Formula, Symmetry, Functional, Result
AgIrY₂, "P4/mmm, No. 123", r2SCAN, average Y Bader charge 1.65 e; average Ir Bader charge -2.04 e; average Ag Bader charge -1.27 e
PtNi₈Si₄B₂, "I4̄2m, No. 121", r2SCAN, average Ni Bader charge -0.13 e; average Pt Bader charge -1.69 e; average Si Bader charge 0.78 e; average B Bader charge -0.21 e